We ran DFT (r2SCAN) on Ni₈Pd₆PtFe [Cmmm] and found that its mean atomic volume is 12.8 Å³/atom.
We ran r2SCAN+SOC on the (10-10) surface of Sc6IrSb2 [P-62m] (13.2 Å film) and found that its electron work function is 3.24 eV.
We ran HISS on the (010) surface of Ta3O7F [Cmmm] (5.3 Å film) and found that its ionisation energy is 7.47 eV.
We ran HLE17 on a (110)-oriented TaMg₂N₃ surface [C2/c] (9.9 Å film) and found that its ionisation energy is 5.31 eV.